| compound | space group | functional | ionisation energy of a hydrogen-like donor [meV] | aB* of a hydrogen-like donor [angstrom] | static dielectric constant for point-charge screening |
|---|---|---|---|---|---|
| ordered Mg0.5Zn0.5O | I41/amd | r²SCAN | 22.06 | 21.0 | 15.4 |
| Ba3Al2As4 | C2/c | r2SCAN+rVV10 | 74.6 | 5.8 | 17.0 |
| Ca2GeSiN4 | I-4 | GGA-PBEsol | 26.5 | 18.4 | 14.8 |
| SrGe6N8 | Imm2 | r²SCAN | 70.17 | 6.3 | 17.5 |
| CsAgI2 | Pcca | r2SCAN+rVV10 | 111.16 | 8.0 | 9.8 |
| BaSr3In2O6Cl2 | P21 | r2SCAN+rVV10 | 37.6 | 13.1 | 14.7 |
| CaMgTe2 | R-3m | r2SCAN+rVV10 | 34.9 | 13.4 | 14.9 |
| Hg2Al4SnSiAs8 | C2 | r2SCAN+rVV10 | 6.1 | 82.9 | 14.1 |
| beta-stannous fluoride | P212121 | r²SCAN | 151.1 | 4.1 | 13.5 |
| CdZnBeSe3 | C2221 | r2SCAN+rVV10 | 27.2 | 28.3 | 9.4 |
| Zr3N4 (zirconium(IV) nitride) | R-3m | r²SCAN | 3.0 | 34.2 | 69.2 |
| Li3Sr4CuAs4 | P63/mmc | r2SCAN+rVV10 | 11.4 | 32.6 | 18.5 |